Calculated properties

Within r2SCAN on HSE06 geometries, the N-vacancy pair (NO–VO) in C-type yttrium oxide (q = 0, S = 1/2, approximately C1 symmetry) is found to have a net spin on all the N atoms of 0.03 electrons, a net spin on all the O atoms of 0.24 electrons and a net spin on all the Y atoms of 0.73 electrons. hydrogen atom adsorbed on Al/Rh-terminated RhAl (110) at an AlCl precoverage of 4.9 per nm² (supercell area of 1.01 nm²) was studied in rev-vdW-DF2 (remark: this method missed its lab check on clean surfaces), where its formation energy (against H2(g)) equals -0.32 eV and its change in adsorption energy from the clean surface (positive if weaker) equals 0.17 eV. A surface Hf atom (bonded to 5 F and 2 O, and to Cl of the adsorbate; 1.0 Å below the adsorbate-free surface's top heavy atom) beside intact adsorbed TaCl5 on monoclinic HfO2(-111) fluorinated to 18.3 F atoms/nm² (0.76 nm⁻² coverage) was studied in r2SCAN ΔSCF on r2SCAN+rVV10 geometries (remark: its lab check passed, but had no case like this; the surface is metastable, as it has a lower form; partly dissociated, with a bond stretched by over 18%; its calibration, in a metal, may not carry over; a bond of the surface opens; less sure, as electrons probably drifted into a level that the hole pulls down; less sure for a transition metal in a compound), where its core-level Hf 4f7/2 binding energy (from the vacuum level of the adsorbate-free surface, calibrated to one measured line) equals 25.73 eV. Within binary-encounter-Bethe (BEB) theory on Hartree-Fock orbitals with an ωB97M-V threshold, gaseous SiF3(hmds) (name: (bis(trimethylsilyl)amino)trifluorosilane) (remark: not checked against measurements) is found to have an electron-impact ionization rate coefficient (Maxwellian electrons, kT = 2 eV) of 3.3e-16 m³/s, an electron-impact ionization rate coefficient (Maxwellian electrons, kT = 3 eV) of 3.4e-15 m³/s, an electron-impact ionization rate coefficient (Maxwellian electrons, kT = 5 eV) of 2.7e-14 m³/s and an electron-impact ionization rate coefficient (Maxwellian electrons, kT = 10 eV) of 1.7e-13 m³/s. a Ga dangling bond (backed by two As and one O) with Si in place of the Ga near the interface of Al2O3 on cation-terminated In0.5Ga0.5As(001) (0.3 Å into the In0.5Ga0.5As from interface 2, the lower cation-terminated (001) face of In0.5Ga0.5As against Al2O3) was studied in HSE06 hybrid DFT (remark: one site in one model; this method missed its lab check), where its isotropic In-115 hyperfine coupling of the atom with the most spin (charge state -1) equals 6634.5 MHz. Al(CH3)3 adsorbed on Al-terminated γ-TiAl(110) precovered with 3.7 CH3CH(CH3)O per nm² (supercell area of 1.37 nm²) was studied in rev-vdW-DF2 (remark: an adsorbed state may be short-lived; it may split as it lands; the search may have missed a lower arrangement of the layer), where its net Bader charge on the adsorbate equals 0.00 e, its work function change on adsorption equals 0.11 eV and its highest harmonic wavenumber of the adsorbate equals 3008 cm-1. Within rev-vdW-DF2 on r2SCAN+rVV10 geometries, a single H atom on free-standing monolayer 1H-WSe2 with two Se vacancies, one per face, as close together as possible (remark: r2SCAN+rVV10 missed the one such barrier measured; partly strain, at r2SCAN+rVV10's lattice constant) is found to have an energy relative to the free atom (at the transition state for passing through) of -2.01 eV and an energy relative to ½ H2 (at the transition state for passing through) of 0.41 eV. Within RPBE//rev-vdW-DF2, Sc(Me-amd)Cp2 adsorbed on Al/Sc-terminated Al3Sc(111) precovered with 2.0 Me-amd per nm² (2.03 nm² cell, Me-amd: N,N'-dimethylacetamidinate) (remark: the same calculation in rev-vdW-DF2 missed its lab check on clean surfaces; it binds differently on the clean surface) is found to have a change in adsorption energy from the clean surface (positive if weaker) of 0.50 eV. an Nb adatom at a close-packed step edge on Nb(110) was studied in transition-state theory on PBEsol (remark: the same calculation in r2SCAN+rVV10 missed its lab check on barriers), where its rate per path of descending the step by a hop (25 °C) equals 2.7e-15 s⁻¹, its rate per path of descending the step by a hop (100 °C) equals 7.2e-10 s⁻¹, its rate per path of descending the step by a hop (250 °C) equals 0.0011 s⁻¹ and its rate per path of descending the step by a hop (400 °C) equals 2.9 s⁻¹. The Y-Zn pair (YAl–ZnAl) in wurtzite aluminum nitride (space group P63mc, #186) (minimum-energy configuration at every charge state) was studied in HSE06 hybrid DFT (remark: not checked against measurements), where its lowest principal value of the elastic dipole (positive if it expands the crystal) (charge -1, Fermi level at the valence band top) equals 11.8 eV, its middle principal value of the elastic dipole (positive if it expands the crystal) (charge -1, Fermi level at the valence band top) equals 27.3 eV and its highest principal value of the elastic dipole (positive if it expands the crystal) (charge -1, Fermi level at the valence band top) equals 28.2 eV. Within B3LYP-D4/C-PCM, the first transition state in the aqueous cleavage of the Ta-O bond of TaO(OH)2-OTaO(OH)2 (a cluster model of Ta2O5) by HF2⁻ (1 further explicit water, etchant at 1 mol/L, a path on which the metal first binds the new group; at this point: Ta-F forms) is found to have a Ta-O distance (bond to the leaving group) of 1.897 Å, a magnitude of the imaginary frequency of 72 cm-1, a Ta-F distance (forming bond) of 3.283 Å and an angle between the forming bond and the bond to the leaving group of 72 degrees. An O atom (bonded to 1 In and 2 Ga at 1.83 to 2.13 Å) in non-crystalline In-Ga oxide of metal composition In:Ga = 1:5 (non-defective cell, melt-quench realization 7) was studied in LAK on r2SCAN geometries (remark: such values missed their lab check; a learned potential made the glass; the sign means little, as η is near 1), where its quadrupole coupling C_Q of ¹⁷O equals -3.79 MHz.